According to DFT-r2SCAN, ordered In0.2Ga0.8N in I-4, tetragonal has a volume of 12.1 Å³/atom.

At the PET-MAD-S 1.6 (machine-learned potential) level, In5AlP4As2 in P3m1, trigonal ((0001) in-plane biaxial strain of +2.4%, no out-of-plane cell relaxation) shows a lowest optical phonon at the zone centre (negative if imaginary) of 33.49 cm⁻¹.

According to DFT-r2SCAN, Y2Au2SO3 in Pm, monoclinic has a formation energy of -2.13 eV/atom.

According to MS0, Al2CO in R-3m has a formation energy of -1.40 eV/atom.